Simulation summary

formula	symmetry	functional	remark	magnetic moment per atom [μB per atom]
Fe5Pd7	#12	r²SCAN	-	1.5
Y2Pt3Cu	#194	r²SCAN	-	0.0
Hg3HfSe2Cl6	#14	r2SCAN+rVV10	-	0.0
barium metatantalate	#162	HSE	-	0.0
CuMgO2	#67	r2SCAN+U	-	0.0
orthorhombic perovskite magnesium metagermanate	-	HSE	-	0.0
ScCoRu	#63	r²SCAN	-	0.5
GaSiO3	#4	r²SCAN	-	0.0
CaVSi2O6	#15	r2SCAN+U	-	0.0
titanium(IV) nitrate	#14	r2SCAN+rVV10	-	0.0
AgCdF3	R3c	r2SCAN+rVV10	-	0.0
Ta8Os	#139	r2SCAN+rVV10	-	0.0
Sr2NiWO6	I4/m	r²SCAN	-	0.0
Ba6NpO8	#225	r²SCAN	the magnetic order is undecided	0.0
Nb4CoSi	#124	r²SCAN	-	0.0
Co2Al	#164	r²SCAN	-	1.0
AgZn2InS4	#82	r2SCAN+rVV10	-	0.0
HgCd2O3	#166	HSE	-	0.0
HfNb2P	#82	r²SCAN	-	0.0
BiWSbO6	#5	HSE	-	0.0
1T-iridium ditelluride	-	optB86b-vdW	-	0.0
Ni2Pa3B2N3	#139	r²SCAN	the magnetic order is undecided	0.1
AuSe2	#14	HSE	-	0.0
YTiNbO6	#14	r²SCAN	-	0.0
HgSH	#14	r2SCAN+rVV10	-	0.0
K2Sb3Te6	C2/m	r2SCAN+rVV10	-	0.0
Y2SnSe	#141	r2SCAN+rVV10	-	0.0
epsilon-Fe5Al8	-	r²SCAN	-	0.0
Ag2CuAsS4	Pc	r2SCAN+rVV10	-	0.0
CaZnSn	P63/mmc	rev-vdW-DF2	-	0.0
Ti3Tc2Sn	#123	r²SCAN	-	0.0
paraelectric strontium bismuth niobate	-	r²SCAN	-	0.0